According to optB88-vdW//r2SCAN+rVV10, the reaction Hf(OiPr)4 → Hf(OiPr)3* + OiPr* (Hf(OiPr)4 = tetraisopropoxohafnium) at a full inhibitor layer of aniline (bound by aniline → C6H6N* + ½ H2; 2.7 per nm²) on W (110), bare (1.48 nm² cell) (remark: not checked against measurements) has a transition-state energy (relative to the separated reactants) of 0.07 eV, an activation barrier (from the adsorbed state) of 1.69 eV, a shift of the transition-state energy by the inhibitor (inhibited less uninhibited surface, each at its best site) of 3.12 eV and a reaction energy (from the separated reactants to the adsorbed products) of -0.70 eV.
At the optB88-vdW//r2SCAN+rVV10 level, the reaction O-H* + HfCp(NMe2)3 → O-Hf(C5H5)(NMe2)2* + HNMe2 (HfCp(NMe2)3 = (cyclopentadienyl)tris(dimethylamido)hafnium) at a full inhibitor layer of trimethoxy(phenyl)silane (bound by SiPh(OMe)3 + H* → SiC8H11O2* + CH4O; 2.5 per nm²) on amorphous HfO2 with 6.7 OH per 100 Å² of surface (1.19 nm² cell) (remark: not checked against measurements; a structure isn't fully relaxed; from a constrained structure, not a true saddle; one patch of a glass that a learned potential made) shows a transition-state energy (relative to the separated reactants) of 5.13 eV, an activation barrier (from the adsorbed state) of 6.19 eV and a shift of the transition-state energy by the inhibitor (inhibited less uninhibited surface, each at its best site) of 6.86 eV.
According to r2SCAN+rVV10, the reaction NiCp2 → C10H9Ni* + H* (by C-H scission; NiCp2 = bis(cyclopentadienyl)nickel) at a full inhibitor layer of (dimethylamino)trimethylsilane (bound by SiMe3(NMe2) → SiC5H14N* + ½ H2; 1.9 per nm²), less one molecule per cell, on Ru (0001), bare (1.57 nm² cell) (remark: not checked against measurements; a higher saddle may lie on the way) has a transition-state energy (relative to the separated reactants) of -2.35 eV, an activation barrier (from the adsorbed state) of 1.24 eV and a shift of the transition-state energy by the inhibitor (inhibited less uninhibited surface, each at its best site) of 1.39 eV.
At the HSE06-D3(BJ)//r2SCAN+rVV10 level, the reaction N-H* + HfCl4 → N-HfCl3* + HCl at a full inhibitor layer of phenol (bound by phenol → C6H5O* + H*; 1.7 per nm²) on amorphous Si3N4 with 4.3 NH2 and 4.3 NH per nm² (1.16 nm² cell) (remark: not checked against measurements; its edge-sharing tetrahedra may be unusually reactive; one patch of a glass that a learned potential made; the slab has a lower form) shows a transition-state energy (relative to the separated reactants) of -1.62 eV, an activation barrier (from the adsorbed state) of 0.61 eV, a shift of the transition-state energy by the inhibitor (inhibited less uninhibited surface, each at its best site) of -0.12 eV, a reaction energy (from the separated reactants to the adsorbed products) of -2.34 eV and a reaction energy (from the separated reactants to the separated products) of -1.22 eV.